Calculated properties

Ru₆WMoGe₈ in R3, #146
functional: r²SCAN
volume: 14.6 Å³ per atom

NiLaCd₂ in Cmcm, #63, ε_[010] = +0.75%, uniaxial
functional: r²SCAN
volume: 21.7 Å³ per atom